- bare Ta(110) surface, ordered monolayer of the carboxylic acid C12H24O2 (R-COOH → RCOO* + ½ H2, R = undecyl): r2SCAN+rVV10 on rev-vdW-DF2 geometries (remark: this kind of calculation missed its lab check; at one density or more, a carboxylate has bent over, and binds through its carbon too) most favourable monolayer density in terms of energy per molecule (of 3.72, 4.35 and 5.21) 3.72 molecules/nm²
- amorphous InGaZnO4 surface with 6.9 OH groups per nm², band of the bend of OH bonded to Ga and In (the higher in wavenumber of 2 such; one mode per cell) at the reacting site after the step O-ZrCl3* + H2O → O-ZrCl2(OH)* + HCl (earlier: ZrCl4 binds at O-H and loses Cl as HCl), computational cell 1.2 nm² in area: DFT (PBEsol) (remark: not checked against measurements; one small patch, and a learned potential made the glass; other bonds also changed, which the equation doesn't show; the product may have lower forms) infrared intensity per cell for polarization perpendicular to the surface 3.7 km/mol
- unsupported (101) nanosheet comprising 8 cationic layers of orthorhombic Pca21-HfO2, polar axis along c, 1 HCl adsorbed on each surface per 36 Å² cell: r2SCAN on r2SCAN+rVV10 geometries (remark: not checked against measurements; includes the effect of the field from its faces' net charge; the bare film is only metastable; it may have no barrier to the lower form; only metastable) E_ads per HCl on the clean slab (negative if exothermic) -2.792 eV
- non-crystalline In–Ga–Zn oxide with [In]:[Ga]:[Zn] = 2:3:1, nearest metal to an H on metal at interstitial H (charge -1): HSE06 ΔSCF on r2SCAN geometries (remark: not checked against measurements; a learned potential made the glass; without the cell's charged background, about 0.2 eV higher per unit of positive charge; most sites include a lasting rearrangement of the glass; most sites probably have a lower form) Ga 2p BE shift vs. the defect-free film's Ga mean (average of 15 Ga sites) -0.22 eV, ΔE_B(Ga 2p) relative to the Ga average in the defect-free film (minimum of 15 Ga sites) -0.90 eV, Ga 2p binding energy minus its mean over Ga atoms in the defect-free film, highest of 15 sites where the atom in question is Ga 0.12 eV, ΔE_B(Ga 2p) averaged over the 7 sites with a first coordination shell of 3 O and 1 H, measured from the mean Ga value in the film without defects -0.19 eV, ΔE_B(Ga 2p) averaged over the 6 sites with a first coordination shell of 4 O and 1 H, measured from the mean Ga value in the film without defects -0.13 eV
- reaction [CH3][N]1[Si]2[N]([CH3])[C]12[CH3]* → cyclo[C(CH3)N(CH3)SiN(CH3)]* on Ni/Si-terminated NiSi(010) (axes b < a < c): optB88-vdW//rev-vdW-DF2 (remark: not checked against measurements) ΔE of reaction with adsorbates at infinite separation 0.08 eV
- amorphous In-Ga-Zn oxide (In:Ga:Zn = 2:1:2), O atom (bonded to 2 In and 1 Zn; 3.49 Å from the defect) at an O vacancy holding one H (charge -1; as H on metal; the missing O was bonded to 2 In and 1 Ga; nearest metals Ga at 1.6 Å, In at 1.6 Å, In at 2.8 Å, Ga at 3.2 Å and Zn at 3.5 Å): HSE06 on r2SCAN geometries (remark: such values missed their lab check; a learned potential made the glass; it may ionize in a larger cell; metals trap two of the electrons, and in HSE06 such forms are almost never as stable as charge +1) ¹⁷O quadrupole coupling C_Q (eQV_zz/h) -2.38 MHz
- hydroxylated α-cristobalite SiO2(101) (single silanols, 4.9 OH/nm²), Si atom (in a molecule with no bond to the surface; bonded to O and 3 C) of intact adsorbed SiMe3(OH), coverage 0.61 × 10¹⁴ cm⁻²: r2SCAN on r2SCAN+rVV10 geometries atoms-in-molecules (AIM) charge on Si in the ground state 2.89 e, Bader charge on Si in the core-hole state, including the charge of the hole 2.18 e, adsorbate Bader electron gain in the core-hole state (overstates charge transfer) 0.06
- scandium at the Σ13 (431)[-111] symmetric tilt boundary of body-centered cubic Mo, Mo substitutional site, 3.5 Å off the boundary plane, 1 solute/1.01 nm²: r2SCAN meta-GGA (remark: this method missed its lab check) segregation energy from substitutional solution in bulk molybdenum (negative when the solute is bound) 0.15 eV
- bare Nb(110) surface, ordered monolayer of the phosphonic acid C6H7O3P (R-PO(OH)2 → RPO3H* + ½ H2, R = phenyl), packing density 5.21 molecules/nm², 2 per supercell: r2SCAN+rVV10 on rev-vdW-DF2 geometries (remark: not checked against measurements; a packing that reacted further is lower, so the layer may not last) monolayer formation energy per molecule from the uncoated substrate and the vapor (negative values favorable) -3.09 eV
- amorphous Si3N4 surface with 4.3 NH2 and 4.3 NH groups per nm², C atom (in a molecule with no bond to the surface; bonded to 3 H and Si; one of 6 alike) of intact adsorbed SiMe3(NHSiMe3), coverage 0.86 × 10¹⁴ cm⁻²: r2SCAN+rVV10 (remark: one small patch, and a learned potential made the glass; the surface is metastable, as it has a lower form) carbon–hydrogen bond length 1.09 angstrom, carbon–silicon bond length 1.88 angstrom, z coordinate relative to the highest non-hydrogen atom of the slab without adsorbate 2.7 angstrom
- monoclinic zirconia, Ti at the Zr position, charge -1, spin 1/2, about C1 symmetry, nucleus: Zr with 7 O at 2.06 to 2.29 Å, 3.43 Å from the atom with the most spin: PBEsol on HSE06 geometries (remark: hardly checked against measurements for such a metal; the isotropic part is numerically unsure by about 3 MHz; the isotropic part lacks core polarization) isotropic component of the ⁹¹Zr hyperfine tensor -5.49 MHz
- the transition state of the gas-phase ligand exchange WOF4 + SiH(CH3)3 → WH(O)F3 + SiF(CH3)3, singlet path: ωB97X-D3(BJ) r(Si–F) for the bond being formed 1.99 angstrom, Mayer bond order of the incipient Si···F bond 0.43
- gas-phase reaction of In(CH3)3 with CH3CH(CH3)OH to form In(CH3CH(CH3)O)(CH3)2 by proton transfer and CH4 elimination: ωB97X-D3(BJ) length of the newly formed In–O bond in the first product 2.00 angstrom, Mayer bond index for the In-O bond formed in the first product 0.88, Hirshfeld atomic charge of indium in product 1 0.64 e, H-C distance (new bond, second product) 1.10 angstrom, H–C Mayer bond order in the second product (new bond) 1.00
- Ru(0001), with a quarter layer of O in hcp hollows (2×2), band of the antisymmetric C-H stretch of CH3 bonded to C (mixed with the antisymmetric C-H stretch of CH2 bonded to C and Zn; the lower in wavenumber of 2 such; 3 modes per cell) at the reacting site after the step ZnEt2 → ZnEt* + Et*, 1.0 nm² cell: rev-vdW-DF2 (remark: not checked against measurements; the product may have lower forms) infrared intensity per cell for polarization perpendicular to the surface 16 km/mol
- clean Ir(111) surface, band of the bend of IrH bonded to 9 Ir and Si (mixed with the rock of SiH2 bonded to three Ir; symmetric Ir-Si stretch of SiH2 bonded to three Ir; 2 modes per cell) at the reacting site before the step SiH3* → SiH2* + H* (earlier: SiH4 dissociates at its bond to H), computational cell 1.0 nm² in area: rev-vdW-DF2 (remark: not checked against measurements; one H had left the Si atom beforehand, which the equation doesn't show) infrared intensity per cell for polarization perpendicular to the surface 1.9 km/mol
- amorphous In-Ga mixed oxide with a molar In-to-Ga ratio of 1:1, Ga atom (bonded to 4 O; 2.90 Å from the defect) at an O vacancy (charge +2; the missing O was bonded to 1 In and 2 Ga; nearest metals In at 2.4 Å, Ga at 2.9 Å, In at 3.3 Å, Ga at 3.4 Å and Ga at 3.5 Å): r2SCAN meta-GGA (remark: not checked against measurements; a learned potential made the glass; includes a lasting rearrangement of the glass; without the cell's charged background, about 0.2 eV higher per unit of positive charge; with the core hole its sign may differ) Ga 1s binding energy shift in the initial-state approximation, relative to the Ga mean in the pristine film 0.52 eV, defect-induced initial-state shift in the Ga 1s binding energy of the same atom 0.39 eV
- non-crystalline In–Ga–Zn oxide with [In]:[Ga]:[Zn] = 2:1:3, O atom (bonded to 4 Zn; 3.30 Å from the defect) at an O vacancy holding one H (charge -1; as H on metal; the missing O was bonded to 1 Ga and 3 Zn; nearest metals Ga at 1.8 Å, Zn at 1.9 Å, Zn at 2.5 Å, Zn at 2.9 Å and Zn at 3.3 Å): LAK on r2SCAN geometries (remark: such values missed their lab check; a learned potential made the glass; it may ionize in a larger cell; metals trap two of the electrons, and in HSE06 such forms are almost never as stable as charge +1) ¹⁷O quadrupole coupling C_Q (eQV_zz/h) 2.62 MHz
- niobium phosphide (space group I4_1md), self-supporting film (orientation (112), thickness 1.09 nm), [1-10] transport at 300 K, asymmetrically terminated film of 10 atomic planes, Nb-terminated top side decorated with ordered F adatoms at an areal density of 3.4 nm⁻²: RPBE on rescaled r2SCAN geometries (remark: not checked against measurements; functionals differ widely on its moments) conductance per unit width in the ballistic limit 3.08 G₀/nm, ballistic conductance per unit cross-sectional area 0.217 ×10¹⁵ S/m², ballistic G/A as a fraction of the bulk value 3.17, σ/σ_bulk in the constant relaxation time approximation with τ = τ_bulk 1.34, majority-spin fraction of the ballistic conductance 55 %, G_bal/G_bal,clean along the same crystal direction 0.870
- (001) facet of SnF4, ligand transfer F* + TiCl4 → Cl* + TiFCl3, which hands Cl to a top Sn atom (originally bonded to 6 F; already with 1 Cl in place of as many F), periodic surface cell, 1.65 nm² in area: r2SCAN+rVV10 (remark: the product has a lower form) bond length of the newly formed Cl–Sn bond in the product state 2.52 angstrom
- Br/CoSi2(111) (Si-Co-Si trilayer termination) at 0.9 Br nm⁻², from the clean surface, periodic surface cell, 1.10 nm² in area: r2SCAN+rVV10 work function Φ 5.17 eV, work function change upon surface modification -0.16 eV
- zinc-blende GaP (space group F-43m), interstitial Ag, in the lowest form on its migration path: DFT (PBEsol) (remark: a rival form or path lies close; not checked against measurements) one third of the trace of the isotropic elastic dipole tensor, Tr(P)/3, in the +1 charge state with the Fermi energy at the valence-band edge (positive if the defect expands the lattice) 9.3 eV
- gallium nitride, defect pair of As at the N position and Ca at the Ga position, charge 0, spin 1/2, about C3v symmetry, nucleus: Ga with 4 N at 1.96 to 1.97 Å, 3.12 Å from the atom with the most spin: r2SCAN on HSE06 geometries ⁶⁹Ga quadrupole coupling constant 1.47 MHz, N↑ − N↓ in the atom's Voronoi cell 0.001 electrons
- [Cu(H2PO2)(H2O)2] species in an aqueous medium, distorted T-shaped, singlet, ligand bound by 1 O; ligand, in any protonation state: hypophosphite: B3LYP-D4/C-PCM with no outer waters O–H bond length for the most positively charged H 0.971 angstrom, vibrational ZPE 199.9 kJ mol⁻¹, CN of Cu 3
- SiH3(NiPr2) on a (2×1)-O overlayer at threefold hollows on W(110), θ_O = 1/2 ML, molecularly adsorbed at 0.88 per nm²: rev-vdW-DF2 (remark: at best metastable, as a reacted form is lower in r2SCAN+rVV10) shortest H-W bond length between adsorbate and surface 1.93 angstrom
- InP (space group F-43m), ordered alloy with Ge on 1 of 8 In sites, neutral In7GeP8 cell of symmetry F-43m, in shear on (111) along [11-2], other stresses relaxed: DFT (PBEsol) (remark: not checked against measurements; earlier instabilities weren't tested) theoretical strength in shear τ_th (first local maximum of the Cauchy stress) 3.10 GPa, engineering shear strain γ_m corresponding to the stress maximum 31.5 %, Δτ_ideal/τ_ideal(pure host) -22.1 %
- formation of SiF3 and GeH3F from SiF4 and GeH3 via gas-phase abstraction: ωB97M-V//ωB97X-D3(BJ) Δ_rH(298 K) 156.6 kJ mol⁻¹, reaction Gibbs energy Δ_rG at 100 °C and 1 bar 148.6 kJ mol⁻¹, reaction Gibbs energy Δ_rG at 200 °C and 1 bar 146.5 kJ mol⁻¹, reaction Gibbs energy Δ_rG at 300 °C and 1 bar 144.5 kJ mol⁻¹, reaction Gibbs energy Δ_rG at 400 °C and 1 bar 142.5 kJ mol⁻¹
- hydroxylated α-Al2O3(1-102), with 4.1 terminal OH and 4.1 bridging OH per nm², ordered monolayer of the silanetriol C8H20O3Si (O-H* + R-Si(OH)3 → O-Si(OH)2R* + H2O, R = octyl), 4.11 molecules per nm², 1 per cell: r2SCAN+rVV10 on rev-vdW-DF2 geometries (remark: not checked against measurements; the silanes aren't cross-linked; protons moved, so the layer isn't quite the equation's product) monolayer formation energy per molecule from the uncoated substrate and the vapor (negative values favorable) -2.57 eV
- Si(GeH3)(OH)2–GeH3 + H2O (aqueous Si–Ge cleavage, SiGe cluster model), 2 additional explicit water molecules, pure water, associative mechanism: ωB97M-V/SMD//B3LYP-D4 (remark: this method missed its lab check) electronic energy of the post-reaction complex with respect to the separated reactants -126.6 kJ mol⁻¹
- amorphous Ga-Zn mixed oxide with a molar Ga-to-Zn ratio of 1:1, O atom (neighbours Zn at 1.94 Å (which has 4 O), Zn at 2.03 Å (4 O), Zn at 2.03 Å (4 O), Zn at 2.06 Å (3 O); 2.98 Å from the defect) at interstitial H (charge -1; as H on metal; nearest metals Zn at 1.7 Å, Zn at 1.8 Å, Zn at 2.3 Å, Zn at 2.4 Å and Zn at 2.7 Å): LAK ΔSCF on r2SCAN geometries (remark: not checked against measurements; a learned potential made the glass; usually not the lowest form at this charge; includes a lasting rearrangement of the glass; without the cell's charged background, about 0.2 eV higher per unit of positive charge) E_B(O 1s) − ⟨E_B(O 1s, defect-free film)⟩ -0.53 eV
- O interstitial at the coincidence-site interface between θ-CuAl2(001) (Al-terminated) and WC-type TaN(0001) (Ta-terminated), one solute atom per 1.08 nm², with TaN strained 0.1% and -3.7% to fit a 3:15 surface-cell match at 15° rotation: r2SCAN meta-GGA (remark: this method missed its lab check; an idealized interface, with no sites tried inside the TaN; the host has moments that may be an artifact; the conductor would break within itself first; the fracture surfaces are metastable) Rice-Wang strengthening energy per solute atom (positive = strengthening, negative = embrittling), solute remaining on the TaN surface -0.84 eV, solute effect on work of separation, ΔW_sep per unit area, solute on the TaN cleavage surface -0.12 J m⁻²
- the reaction Hf(CH3)* + H* → Hf* + CH4* on Si-terminated HfSi(210) (axes b < c < a): r2SCAN+rVV10//rev-vdW-DF2 (remark: this method puts whole depositions too far uphill) ΔE of reaction with adsorbates at infinite separation 0.63 eV
- silicon carbide (space group F-43m), under uniaxial compression along [110], all other stress components relaxed: r2SCAN meta-GGA transverse strain perpendicular to the loading direction and to [001] at 0.8% compressive strain -0.1 %, transverse strain perpendicular to the loading direction and to [001] at 2% compressive strain -0.1 %, transverse strain perpendicular to the loading direction and to [001] at 4% compressive strain -0.3 %, transverse strain perpendicular to the loading direction and to [001] at 6% compressive strain -0.4 %, transverse strain perpendicular to the loading direction and to [001] at 8% compressive strain -0.5 %, transverse strain perpendicular to the loading direction and to [001] at 10% compressive strain -0.7 %